DFT results

When the initial uptake of tricarbonyl(1,3-cyclohexadiene)ruthenium after the inhibitor acetylacetone (enol) (100 Pa; a full layer wherever it stays) on bare Ru(0001) against SiOCH (modelled by methylated amorphous SiO2 with 2.8 Si-CH3 and 1.4 OH per nm²) (precursor supplied at 10 Pa) is calculated with transition-state theory on rev-vdW-DF2//r²SCAN+rVV10 (no better than guessing on published processes) (remark: this method missed its lab check on sticking probabilities; first steps on ideal surfaces, not a film's selectivity; one patch of a glass that a learned potential made; the limits are for a further step that takes 1 s or no time; the slab may have a lower form; this approach missed its lab check on selectivity; uptake on Ru(0001) is rough), the lower estimate of log10 of the relative uptake rate, Ru(0001) vs. SiOCH, at T = 150 °C is -1.3, the lower estimate of log10 of the relative uptake rate, Ru(0001) vs. SiOCH, at T = 250 °C is -1.0, the lower estimate of log10 of the relative uptake rate, Ru(0001) vs. SiOCH, at T = 350 °C is -0.7, the maximum log10 ratio of uptake rates, Ru(0001) over SiOCH, at 150 °C (upper bound) is 1.1, the maximum log10 ratio of uptake rates, Ru(0001) over SiOCH, at 250 °C (upper bound) is 0.8 and the maximum log10 ratio of uptake rates, Ru(0001) over SiOCH, at 350 °C (upper bound) is 0.6.